DFT results

Task: estimate the PBEsol result for rhombohedral Sb (R-3m, rhombohedral) (+1% biaxial (11-20) strain at constant perpendicular cell length).
Answer: lowest optical phonon at the zone centre (negative if imaginary) 93.08 cm⁻¹

Task: estimate the MACE-MPA-0 (machine-learned potential) result for Ag2In2Sb (P-3m1, trigonal).
Answer: lowest optical phonon at the zone centre (negative if imaginary) 50.52 cm⁻¹